GeSb4Te4 (P-3m1) by r²SCAN+D4 => ρ$_{calc}$ 6.35 g/cc, formation energy with respect to competing phases 25 meV atom⁻¹, N(E$_F$) 0.03 per eV per atom; vs measured: GeSb4Te4 (trigonal): density = 6.507 g/cm³ (calculated from X-ray cell)
KMnBr3 (Pnma) by r²SCAN+U+rVV10 => largest altermagnetic splitting between spin-up and spin-down bands 0.07 eV, average altermagnetic spin splitting 0.005 eV, energy by which the lowest altermagnetic ordering is favored over its best non-AM competitor 0.0 meV per magnetic atom
UAgF$_6$ (#206) by r²SCAN+U => volume 15.7 Å³/atom
AuPbF$_3$ (#62) by DFT-r2SCAN => net spin moment 0.00 μB/atom
Cs2Tl3I7 (P4/mmm) by DFT-HSE06 => theoretical E$_g$ 2.14 eV
Zr$_4$CSb$_2$ (#139) by DFT-r2SCAN => volume 21.1 Å³/atom
ThVO4 (I41/amd) by DFT-HSE06 => theoretical direct band gap 2.56 eV
ZrHfN$_3$ (#55) by DFT-r2SCAN => net spin moment 0.00 μB/atom